Simulation summary

Formula; Symmetry; System; Functional; Remark; Formation energy [eV per atom]; experiment
Pt2Co21B6; Fm-3m, No. 225; -; MACE-MPA-0 (machine-learned potential); -; -0.16; -
indium(II) sulfide; Fm-3m, No. 225; -; SevenNet-l3i5 (machine-learned potential); -; -0.43; InS (Pnnm): formation enthalpy = -33 kcal/mol (298 K)
NiAu; P4/mmm, No. 123; FM ordering; PBEsol; doubtful: it includes the strain energy of another functional's geometry; 0.13; -
Cd6P3As; R-3m, No. 166; -; PET-OMAD-S (machine-learned potential); -; 0.14; -
SnSrTi2O6; P4/mmm; -; LAK; doubtful: it includes the strain energy of another functional's geometry; -2.97; -
CoAgCuAl; I-4m2, No. 119; -; PET-OMat-S (machine-learned potential); -; 0.04; -
Ta4Nb4As3P5; Pm, No. 6; -; WC; doubtful: it includes the strain energy of another functional's geometry; -0.90; -
V3Pt; Pm-3n, No. 223; -; LAK; -; -0.50; -
MgCd4O5; R3m, No. 160; -; PBE+D3(BJ); -; -1.29; -
Co2ZnO3; C2/m; spins ferromagnetic; vdW-DF-cx; -; -1.07; -
InBN2; R-3m; -; PET-MAD-S 1.6 (machine-learned potential); -; 0.85; -
CoCrGe2; P21; -; PBE; -; -0.06; -
Ti2Ta2Ru5Al; Amm2, No. 38; -; MACE-MPA-0 (machine-learned potential); -; -0.63; -
TiTaSi2; P-6m2, No. 187; -; LDA; -; -0.46; -
NiSe; R3m; -; rev-vdW-DF2; -; -0.31; NiSe (phase not stated): formation enthalpy = -74.9 kJ/mol, or -0.388 eV/atom (298 K)
HfZr2GeO8; Pmm2, No. 25; -; SevenNet-0+D3(BJ) (machine-learned potential); -; -2.91; -
Rb2DyCuCl6; Fm-3m, No. 225; -; PBEsol; -; -1.81; -
MgDyCr; Pnma, No. 62; -; PBE; -; 0.30; -
NaSnClBr2; P4/mmm, No. 123; -; PET-MAD-S 1.6 (machine-learned potential); -; -1.17; -
Co3Ni3Sn4S4; Cm; -; PET-OMat-S (machine-learned potential); -; -0.37; -
Pb2BiTaO6; Fm-3m; -; WC; doubtful: it includes the strain energy of another functional's geometry; -1.62; -
TiV2Si6; C222; -; SCAN; doubtful: it includes the strain energy of another functional's geometry; -0.46; -
YCu3S3; R-3; -; LDA; doubtful: it includes the strain energy of another functional's geometry; -1.02; -
zinc silicon nitride; R3m, No. 160; -; PBE+D3; doubtful: it includes the strain energy of another functional's geometry; -0.55; -